Calculated properties

Crystal & Space group & System & Theory & Calculated gap between the highest occupied and lowest unoccupied levels [eV] \\
\hline
trigonal In2Bi2Se5 (indium bismuth selenide) & P-3m1, #164 & - & HSE06+D3(BJ) & 0.000 \\
cubic BaSi2 (barium silicide) & P4_332, #212 & N_Si center, 6.25% N & DFT (PBEsol) & 0.000 \\